DFT results

Crystal	Symmetry	System	Method	Remark	Highest phonon wavenumber at q = 0 (without LO–TO splitting) [cm-1]
ScAl3N4	R3m	+1.5% biaxial strain in the (0001) plane	PBEsol	without LO-TO splitting	791
Heusler ZrPd$_{2}$Al	-	+1% isotropic strain within the (001) plane	MACE-MPA-0 (machine-learned potential)	without LO-TO splitting	227
YFe2Ga2C	P4/mmm	+1.5% biaxial strain in the (001) plane	SOGGA	without LO-TO splitting	522
Sc$_{3}$InGa$_{2}$N$_{6}$	Pmmm	-	PET-MAD-S 1.6 (machine-learned potential)	without LO-TO splitting	684
LaCu$_{2}$Au	P4/mmm	with the lattice vectors of LaPd$_{2}$Au	HSE06	without LO-TO splitting	162
Ta$_{3}$Mo	Immm	-	SevenNet-0 (machine-learned potential)	without LO-TO splitting	145
TiRhCo$_{4}$	F$\bar{4}$3m	-	MACE-MPA-0 (machine-learned potential)	without LO-TO splitting	299
SnMoS$_{4}$	Cm	+1.5% isotropic strain within the (100) plane	r2SCAN+rVV10	without LO-TO splitting	380
AuGeTe$_{4}$	C2/m	-1.2% isotropic strain within the (010) plane	MACE-MPA-0 (machine-learned potential)	without LO-TO splitting	145
titanium monoarsenide	P4/nmm	-	PET-MAD-S 1.6 (machine-learned potential)	doubtful; without LO-TO splitting	267
K2NaBi	F-43m	-	PBEsol	doubtful: two programs disagree under PBEsol; without LO-TO splitting	135
RuCu$_{2}$Ag	P3m1	-	r²SCAN	without LO-TO splitting	241